Simulation summary

Q: What does MACE-MPA-0 (machine-learned potential) give for GaPbIO6 [P312] (+1% biaxial strain in the (0001) plane)?
A: The volume is 14.8 Å³/atom.

Task: estimate the DFT (PBEsol) result for Cu$_{2}$InGaO$_{4}$ [No. 12].
Answer: volume 12.3 Å³/atom

Q: What does DFT (PBEsol) give for Nb$_{2}$CrCN$_{2}$ [No. 6]?
A: The volume is 10.0 Å³/atom.

Task: estimate the PBEsol0+SOC result for Ba$_{3}$Sr$_{4}$O$_{7}$ [No. 71] ([001] axis strained by -3.6%, remaining dimensions unchanged).
Answer: theoretical band gap 4.31 eV